DFT results

Crystal; Case; Functional; Remark; Log10 of the net rate per site in s⁻¹, ignoring competing reactions (150 °C); Log10 of the net rate per site in s⁻¹, ignoring competing reactions (250 °C); Log10 of the net rate per site in s⁻¹, ignoring competing reactions (350 °C); Log10 of the net rate per site in s⁻¹, ignoring competing reactions (450 °C)
methylated amorphous SiO₂ with 2.8 Si-CH₃/nm² and 1.4 OH/nm² (model of SiOCH); "reaction BuNH2 → C4H10N* + H* (by N-H scission, opening one of the surface's Si-O bonds; BuNH2 = butylamine), 1.45 nm² cell, gas at 10 Pa"; transition-state theory on ωB97M-V//r2SCAN+rVV10; "r2SCAN+rVV10 missed its lab check on sticking probabilities; a lower path may exist; one patch of a glass that a learned potential made; the product can fall back, so it assumes a further step that takes 1 s; the slab may have a lower form; with estimated vibrations"; -9.4; -10.0; -10.7; -11.2